Computed values

1. akimotoite (MgSiO3) (space group R-3), at 300 K: r²SCAN lattice thermal conductivity 25 W/(m K), isotopically pure lattice thermal conductivity 26 W/(m K), lattice thermal conductivity in 100 nm grains 16 W/(m K), lattice thermal diffusivity 8.6 mm²/s, isochoric heat capacity 2.97 MJ/(m³ K), heat capacity weighted anharmonic linewidth percent of frequency 0.87 [expt.: MgSiO3 (enstatite, Pbca): thermal conductivity = 4.47 W/(m K) (293 K)]